DFT results

* (100)-oriented MoCo2Pt surface (No. 119), 5.5 Å slab: HSE (remark: doubtful: it includes the strain energy of another functional's geometry) specific surface energy 2.37 J/m2
* MgAg2GeSe4 (I-4), (100) surface, 14.8 Å film: HISS (remark: doubtful: it includes the strain energy of another functional's geometry) specific surface energy 0.57 J/m2
* (001)-oriented IrInO4 surface (No. 13), 5.3 Å slab: HISS+SOC (remark: doubtful: it includes the strain energy of another functional's geometry) specific surface energy 1.40 J/m2
* (10-10)-oriented Zn2Al7 surface (No. 162), 12.7 Å slab: GGA-PBEsol specific surface energy 1.08 J/m2
* (110)-oriented Ti2NbIn surface (No. 123), 7.1 Å slab: r²SCAN+SOC specific surface energy 1.84 J/m2
* (010)-oriented Li2UBr6 surface (No. 12), 11.7 Å slab: GGA-PBEsol (remark: doubtful: the run may have ended in a false, metastable or unconverged electronic or spin state) specific surface energy 0.06 J/m2
* (100)-oriented Ag4Al5 surface (No. 139), 17.1 Å slab: HSE (remark: doubtful: it includes the strain energy of another functional's geometry) specific surface energy 0.81 J/m2
* (010)-oriented TiSi surface (No. 65), 6.2 Å slab: PET-OMat-S (machine-learned potential) specific surface energy 1.02 J/m2
* Nd2CN2O2 (P-3m1), (10-11) surface, 6.2 Å film: GGA-PBEsol specific surface energy 1.12 J/m2
* (101)-oriented Au2In surface (No. 140), 13.6 Å slab: r²SCAN specific surface energy 0.77 J/m2
* TaAu5 (P-62m), (10-10) surface, 12.8 Å film: r²SCAN+SOC (remark: doubtful: it includes the strain energy of another functional's geometry) specific surface energy 1.42 J/m2
* NbPt3 (Pmmn), (100) surface, 4.6 Å film: r²SCAN specific surface energy 1.93 J/m2